Calculated properties

With DFT (r2SCAN), we obtain for Cl substituting for S (site 1 of 2) in Ag2HgSnS3Se in Cm (1 in 12) a ΔE_sub of 0.08 eV. Calculations on a (001)-oriented surface of monoclinic Mg2YGa4 in C2/c, #15 (d_slab = 5.7 Å) with PET-OMat-S (machine-learned potential) yield a surface energy σ of 0.78 J/m^2.